Simulation summary

According to optB88-vdW//rev-vdW-DF2, the reaction Rh(CH2CHCH2)3* + O* → Rh(CH2CHCH2)2* + CH2CH(CH2)O* on Rh(100) (remark: the same calculation in rev-vdW-DF2 missed its lab check; a bond is so stretched that an adsorbate may be little more than its pieces; the barrier may be far too high, as the path may not begin at the reactant's lowest pose; the path may not begin at the reactant's pose; DFT didn't follow the whole path) has an activation barrier from the separately adsorbed reactants of 1.15 eV. According to rev-vdW-DF2, H2* + I* → HI* + H* on Mo(321) (6.3 I/nm² precoverage) (surface cell area 1.11 nm²) (remark: this method missed its lab check on clean surfaces' barriers; an adsorbed state may be short-lived; only an estimate, as no saddle converged) has an activation barrier from the separately adsorbed reactants of 1.53 eV and a reverse activation barrier from the separately adsorbed products of 0.83 eV. At the RPBE//rev-vdW-DF2 level, the reaction Ru(Me-amd)2* + O* → Ru(CH3NC(CH3)NCH2)(Me-amd)* + OH* on Ru(10-15) (Me-amd: N,N'-dimethylacetamidinate) (remark: the barrier may be far too high, as the path may not begin at the reactant's lowest pose) shows an activation barrier from the separately adsorbed reactants of 1.85 eV. At the r²SCAN+rVV10//rev-vdW-DF2 level, Ir(cod)(Cp)* + O* → Ir(cyclo[CCH2CH2CHCHCH2CH2CH])(Cp)* + OH* on Ir(100) (cod: 1,5-cyclooctadiene) (remark: the same calculation in rev-vdW-DF2 missed its lab check; a lower path, on which other bonds change too, may exist; a much lower path may exist) shows an activation barrier from the separately adsorbed reactants of 2.07 eV.